Formula	System	Method	Lowest W–F Wiberg bond index	Greatest Wiberg index W(W–F)	min. Wiberg BO for W–O(oxo)	Largest Wiberg bond order between W and an oxo ligand	Wiberg bond index (WBI) between W and the hydroxo ligand
[WO2F2(OH)2]³⁻ trianion in the aqueous phase	S = 1/2 state in an octahedral environment	ωB97M-V/SMD//B3LYP-D4 with no outer waters	0.34	0.36	1.25	1.43	0.53